formula, space group, case, method, remark, result
Hf in place of one Si atom 5.4 Å below the Si-terminated C49-TiSi2(021) surface, -, axes a < c < b, BEEF-vdW on rescaled rev-vdW-DF2 geometries, the same calculation in rev-vdW-DF2 missed its lab check on pure metals; the real surface would probably be partly covered by its own adatoms, substitution energy of Hf for Si relative to bulk Hf and bulk Si 1.34 eV
water-induced Sc–N bond scission in aqueous Sc(OH)F(H2O)-NHSc(OH)2(H2O) (a molecular model of ScN), -, "3 further explicit waters, in pure water, hydrolysis", ωB97M-V/C-PCM//B3LYP-D4, "this method missed its lab check; includes the metal's uptake of water; the metal may hold too few waters; forms with a further bridge, which can be much lower, were left out", "Gibbs free energy of association of the separated reactants into the reactant complex at 25 °C -101.3 kJ/mol; free-energy level of the transition state relative to the separated reactants, Sc-N bond scission with H transfer, 25 °C -33.7 kJ/mol; ΔG of the product complex vs. separated reactants (25 °C) -164.3 kJ/mol"
titanium monosilicide, Pnma, Co interstitial, r²SCAN, -, QTAIM atomic charge q(Co) -1.05 e; local magnetic moment on Co 0 Bohr magnetons; relaxation volume 13.3 Å³; shortest cobalt-titanium distance 2.24 angstrom; shortest cobalt-silicon distance 2.30 angstrom
reaction Ru(dmbd)(CO)3* → Ru(dmbd)(CO)2* + CO* on Ru(0001) precovered with 3.8 CO per nm², -, "1.59 nm² cell, dmbd: 2,3-dimethylbutadiene", RPBE//rev-vdW-DF2, a ligand is bound by another atom than usual; an adsorbed state may be short-lived; the top lies below the separated reactants or products, energy barrier for the surface reaction from the adsorbed initial state -0.34 eV